When Ca3GeS5 in #36 is calculated with r²SCAN, the density is 2.85 g/cc and the atomization energy per atom is 4.45 eV/atom.
We ran r²SCAN on Mg8Fe2O11 in #21 and found that its largest atomic magnetic moment is 3.74 μB, its net magnetization is 0.00 T and its energy gain of the FM state over the most stable alternative spin configuration is -345 meV per magnetic atom.